DFT results

Task: estimate the HSE06 hybrid DFT result for the neutral point defect Vac_Sn in BaMg6Sn2 (P4/mmm) (periodic cell with 36 atoms).
Answer: mean density of states in a window of roughly ±0.4 eV centred on E_F 0.299 states/eV per atom

Q: What does SCAN+rVV10 give for the point defect Ba_Sr (site 2 of 2) in Sr3Ti2RuO9 (P-3m1) (1 out of 6)?
A: The mean density of states in a window of roughly ±0.4 eV centred on E_F is 0.154 states/eV per atom, the spin polarisation of the electronic states near the Fermi level is -98.60 %, the total spin moment m_s of the cell is 4 μ_B and the highest spin magnetic moment among all atomic sites is 1.450 μ_B.

Task: estimate the BEEF-vdW result for the point defect Ta_Nb (site 4 of 4) in Nb15Rh (Pm-3m) (1 out of 30).
Answer: mean density of states in a window of roughly ±0.4 eV centred on E_F 1.176 states/eV per atom

Task: estimate the DFT (PBEsol) result for the neutral point defect La_i in La3Pt2Cu2Ge4 (Immm) (periodic cell with 33 atoms).
Answer: mean density of states in a window of roughly ±0.4 eV centred on E_F 0.572 states/eV per atom

Task: estimate the r2SCAN+SOC result for a neutral Sn interstitial in La8Sn5P (I-4) (28-atom cell).
Answer: mean density of states in a window of roughly ±0.4 eV centred on E_F 0.712 states/eV per atom

Q: What does rev-vdW-DF2 give for 2H-NbSe2 (P63/mmc)?
A: The mean density of states in a window of roughly ±0.4 eV centred on E_F is 0.741 states/eV per atom.

Task: estimate the optPBE-vdW result for La2Cu4As2P (C2221).
Answer: mean density of states in a window of roughly ±0.4 eV centred on E_F 0.453 states/eV per atom

Task: estimate the HSE12 result for V substituting for Ti (6-fold site) in Ti2Ni (Fd-3m) (1 in 16).
Answer: mean density of states in a window of roughly ±0.4 eV centred on E_F 0.371 states/eV per atom

Task: estimate the DFT-LDA result for SrCu2O3 (Pmmn).
Answer: mean density of states in a window of roughly ±0.4 eV centred on E_F 0.300 states/eV per atom

Q: What does DFT (PBEsol) give for the point defect W_Ti (14-fold site) in Ti2Pt2Cu2InAl (P-4m2) (1 out of 8)?
A: The mean density of states in a window of roughly ±0.4 eV centred on E_F is 0.408 states/eV per atom.

Q: What does r2SCAN meta-GGA give for a neutral Hf-on-Rh antisite (14-fold site) in HfRh3Ge2 (P63/mmc) (36-atom cell)?
A: The mean density of states in a window of roughly ±0.4 eV centred on E_F is 0.380 states/eV per atom.

Task: estimate the DFT (PBEsol) result for the neutral point defect H_i in VMoPt14 (P4/mmm) (periodic cell with 32 atoms).
Answer: mean density of states in a window of roughly ±0.4 eV centred on E_F 0.955 states/eV per atom, spin polarisation of the electronic states near the Fermi level 4.98 %, total spin moment m_s of the cell 0.517 μ_B and highest spin magnetic moment among all atomic sites 0.362 μ_B

Task: estimate the r2SCAN+rVV10 result for the point defect Hg_Al in TiNb2Ru4Al (R-3m) (1 out of 4).
Answer: mean density of states in a window of roughly ±0.4 eV centred on E_F 0.538 states/eV per atom

Q: What does optB88-vdW give for the neutral point defect Tl_V in Tl2VF6 (Fm-3m) (periodic cell with 36 atoms)?
A: The mean density of states in a window of roughly ±0.4 eV centred on E_F is 0.332 states/eV per atom, the spin polarisation of the electronic states near the Fermi level is 94.96 %, the total spin moment m_s of the cell is 1.995 μ_B and the highest spin magnetic moment among all atomic sites is 0.624 μ_B.

Q: What does r2SCAN meta-GGA give for V2NbTa2C5 (R-3m)?
A: The mean density of states in a window of roughly ±0.4 eV centred on E_F is 0.408 states/eV per atom.

Task: estimate the DFT (PBEsol) result for the point defect W_Zr (site 2 of 2) in Zr3CrSe6 (R-3) (1 out of 9).
Answer: mean density of states in a window of roughly ±0.4 eV centred on E_F 0.442 states/eV per atom, spin polarisation of the electronic states near the Fermi level 10.25 %, total spin moment m_s of the cell 7.979 μ_B and highest spin magnetic moment among all atomic sites 2.636 μ_B